DFT results

We ran OFR2 on the V$_{Zr}^{0}$ defect (site 4 of 5) in tetragonal Al$_{3}$ScZr$_{12}$ (P4/mmm, tetragonal) (32-atom supercell) and found that its electronic DOS in a window of about ±0.4 eV centered on the Fermi energy is 1.075 states/eV per atom.
When the V$_{Rh}^{0}$ defect (site 1 of 3) in monoclinic CaRh$_{9}$Y$_{2}$ (C2/m, monoclinic) (36-atom supercell) is calculated with r2SCAN, the electronic DOS in a window of about ±0.4 eV centered on the Fermi energy is 0.947 states/eV per atom.
We ran r2SCAN on the H$_{i}^{0}$ defect in orthorhombic C$_{2}$Ge$_{3}$ (Imm2, orthorhombic) (30-atom supercell) and found that its electronic DOS in a window of about ±0.4 eV centered on the Fermi energy is 0.077 states/eV per atom.
When rhombohedral RuZn$_{3}$Zr$_{2}$ (R$\bar{3}$m, rhombohedral) is calculated with HSE06, the electronic DOS in a window of about ±0.4 eV centered on the Fermi energy is 0.692 states/eV per atom.
We ran LDA on orthorhombic CsGaP (Immm, orthorhombic) and found that its electronic DOS in a window of about ±0.4 eV centered on the Fermi energy is 0.226 states/eV per atom.
We ran PBEsol on the Sc$_{Cu}$ defect in tetragonal CaCuO$_{2}$ (P4/mmm, tetragonal) (1 in every 8 substituted) and found that its electronic DOS in a window of about ±0.4 eV centered on the Fermi energy is 0.153 states/eV per atom.
When the H$_{i}^{0}$ defect in rhombohedral Ba$_{3}$Cu$_{3}$Si$_{2}$ (R$\bar{3}$m, rhombohedral) (32-atom supercell) is calculated with BEEF-vdW, the electronic DOS in a window of about ±0.4 eV centered on the Fermi energy is 0.392 states/eV per atom.
We ran PBEsol on triclinic Au$_{5}$Ir (P$\bar{1}$, triclinic) and found that its electronic DOS in a window of about ±0.4 eV centered on the Fermi energy is 0.550 states/eV per atom and its spin polarization P close to the Fermi level is -1.70 %.
We ran HSE06 on the Ru$_{Ir}$ defect in trigonal Ga$_{2}$Ir$_{2}$LaSr (P$\bar{3}$m1, trigonal) (1 in every 8 substituted) and found that its electronic DOS in a window of about ±0.4 eV centered on the Fermi energy is 0.485 states/eV per atom.
When Ga substituting for Pd (11-fold site) in Pd2Ge (P31m) (1 in 18) is calculated with optB88-vdW, the electronic DOS in a window of about ±0.4 eV centered on the Fermi energy is 0.225 states/eV per atom.
When hexagonal In$_{2}$MnZr$_{6}$ (P$\bar{6}$2m, hexagonal) is calculated with HSE06, the electronic DOS in a window of about ±0.4 eV centered on the Fermi energy is 0.752 states/eV per atom.
When orthorhombic AsCsPRu$_{2}$ (Cmcm, orthorhombic) is calculated with r2SCAN, the electronic DOS in a window of about ±0.4 eV centered on the Fermi energy is 0.483 states/eV per atom, the G$_{Hill}$ is 29.02 GPa, the E$_{Hill}$ is 73.13 GPa, the mixing enthalpy with respect to I4/mmm CsRu$_{2}$As$_{2}$ and I4/mmm CsRu$_{2}$P$_{2}$ is -5.707 meV atom⁻¹, the polycrystalline Poisson's ratio ν (Hill average) is 0.260 and the speed of sound (longitudinal, polycrystalline) is 3.816 km/s.
When trigonal MgPtSc (P31m, trigonal) is calculated with r2SCAN+SOC, the electronic DOS in a window of about ±0.4 eV centered on the Fermi energy is 0.683 states/eV per atom.
We ran HSE06 on MgMoF6 (R-3) and found that its electronic DOS in a window of about ±0.4 eV centered on the Fermi energy is 0.000 states/eV per atom and its highest spin magnetic moment among all atomic sites is 1.289 μ_B.
We ran HSE06 on Se substituting for S (next to 1 Cd and 3 Mo) in Mo6CdS8 (R-3) (1 in 16) and found that its electronic DOS in a window of about ±0.4 eV centered on the Fermi energy is 0.405 states/eV per atom.
We ran HSE06 on the C$_{i}^{0}$ defect in monoclinic C$_{4}$HfTa$_{4}$V (P2/m, monoclinic) (30-atom supercell) and found that its electronic DOS in a window of about ±0.4 eV centered on the Fermi energy is 0.307 states/eV per atom.
We ran HSE06 on the C$_{N}$ defect (site 1 of 2) in tetragonal Ge$_{4}$N$_{3}$Sc$_{10}$ (I4/mmm, tetragonal) (1 in every 6 substituted) and found that its electronic DOS in a window of about ±0.4 eV centered on the Fermi energy is 0.483 states/eV per atom.
We ran HSE06 on the V$_{Cu}^{0}$ defect (site 2 of 3) in orthorhombic AuCu$_{5}$Zn$_{2}$ (Pbam, orthorhombic) (32-atom supercell) and found that its electronic DOS in a window of about ±0.4 eV centered on the Fermi energy is 0.222 states/eV per atom.
We ran r2SCAN on V8AlGe2 (C2/m) and found that its electronic DOS in a window of about ±0.4 eV centered on the Fermi energy is 0.753 states/eV per atom, its G$_{Hill}$ is 83.75 GPa, its E$_{Hill}$ is 218.1 GPa, its polycrystalline Poisson's ratio ν (Hill average) is 0.302, its speed of sound (longitudinal, polycrystalline) is 6.766 km/s and its transverse acoustic velocity v$_{T}$ in polycrystalline form is 3.604 km/s.
We ran HSE06 on Ir substituting for Pt (next to 8 Pt and 4 Zn) in Pt5Pd2Zn (I4/mmm) (1 in 25) and found that its electronic DOS in a window of about ±0.4 eV centered on the Fermi energy is 0.625 states/eV per atom.
When Mo2GaC MAX phase (P63/mmc) is calculated with HSE06, the electronic DOS in a window of about ±0.4 eV centered on the Fermi energy is 0.435 states/eV per atom.
When tetragonal CsCu$_{4}$S$_{3}$ (P4/mmm, tetragonal) is calculated with HSE06, the electronic DOS in a window of about ±0.4 eV centered on the Fermi energy is 0.359 states/eV per atom.
When Ag substituting for Rh in TaNbMoRh (F-43m) (1 in 8) is calculated with MS-B86bl, the electronic DOS in a window of about ±0.4 eV centered on the Fermi energy is 0.838 states/eV per atom.
We ran HSE06 on the V$_{C}^{0}$ defect in hexagonal C$_{2}$PtTi$_{3}$ (P6$_{3}$/mmc, hexagonal) (48-atom supercell) and found that its electronic DOS in a window of about ±0.4 eV centered on the Fermi energy is 0.414 states/eV per atom.